Simulation summary

Pt adatom on free-standing monovacancy graphene (one C atom missing) by RPBE on r2SCAN+rVV10 geometries (remark: the same calculation in r2SCAN+rVV10 missed its lab check) → adsorption energy at the most stable site, relative to the isolated atom (positive = bound) 6.43 eV, E$_{TS}$ (through-sheet penetration, free atom = 0) -3.08 eV, ΔE$_{min}$ (ref. adatom on pristine sheet) -5.34 eV, energy difference between the penetration transition state and an adatom on the pristine sheet, positive if the transition state is higher -1.99 eV